GGA-PBEsol gives ordered Hf$_{0.5}$Ti$_{0.5}$Si$_{2}$ in Pm a near-Fermi-level density of states (DOS, window half-width ≈ 0.4 eV) of 0.282 states/eV per atom.

SCAN predicts that the (100) surface of LiBeAs in P4/nmm (11.2 Å film) has an IP of 4.33 eV.

MACE-MPA-0+D3(BJ) (machine-learned potential) gives the (110) surface of chalcopyrite LiInTe2 in I-42d (6.9 Å film) a surface energy γ of 0.46 J/m².

r²SCAN gives the (110) surface of ordered Hf$_{0.5}$Zr$_{0.5}$C in P4/mmm (7.0 Å film) an average distance from each atom to its closest neighbor of 2.274 Å, a film thickness t from the outermost nuclear positions of 4.619 Å and a minimum distance between any two atoms of 2.229 Å.

r²SCAN predicts that a Si$_{B}$ center (site 2 of 2) in Al$_{2}$BAs$_{3}$ in P3m1 (1 in 6) has an energy of substitution of -0.72 eV.

GGA-PBE gives a (100)-oriented film of TiNiSi$_{2}$ (about 8 Å thick (on the ordered crystal's own axes), with Nb for the outermost Ti) a work function φ of 4.37 eV.

LDA gives a neutral O vacancy (next to 4 Ge) in SnGeO2 in P4/nmm (32-atom cell, from the pure elements) (remark: doubtful: it includes the strain energy of another functional's geometry) a formation enthalpy of 4.53 eV.

LDA gives a free-standing 2D crystal of 3R-MoSSe (1 layer) an E$_{form}$ of -0.87 eV/atom.

GGA-PBE predicts that the (10$\bar{1}$0) surface of MnSe in P6$_{3}$/mmc (6.5 Å film) (remark: not the ground state; doubtful: it includes the strain energy of another functional's geometry) has a surface energy γ of 0.39 J/m².

r2SCAN+D3(BJ) predicts that BiSb$_{3}$Se$_{6}$ in Cm (remark: doubtful: the gap is so narrow that the bands may be inverted) has an average electron effective mass of 0.14 m_0.

GGA-PBE predicts that the (010) surface of In$_{2}$GaP$_{2}$As in Imm2 (6.2 Å film) has an IP of 4.99 eV.

optB88-vdW predicts that a Ge$_{B}$ center in InBP$_{2}$ in P$\bar{4}$m2 (1 in 8) (remark: doubtful: it includes the strain energy of another functional's geometry) has an energy of substitution of 0.05 eV.

PBE0@PBE predicts that the (100) surface of In$_{2}$AlAs$_{3}$ in I$\bar{4}$m2 (6.4 Å film) has a theoretical minimum direct band gap of 2.159 eV.

GGA-PBE predicts that Ta$_{2}$Nb$_{4}$HgSn in Pm has an E$_{form}$ of 0.04 eV/atom.

GGA-PBEsol gives ordered SrHf$_{0.5}$Ti$_{0.5}$O$_{3}$ in I4/m an E$_{form}$ of -3.39 eV/atom.

r²SCAN predicts that the (010) surface of Ta$_{2}$O$_{5}$ in Cmmm (19.5 Å film) has a conduction band minimum below the vacuum level of 4.54 eV. Experimentally, Ta2O5 (phase not stated) has an electron affinity of 3.3 eV.